Simulation summary

Crystal	Symmetry	Theory	Volume [Å³/atom]
ordered MgSn0.5Si0.5O3	No. 9	rigid-ion Morse (force field)	11.0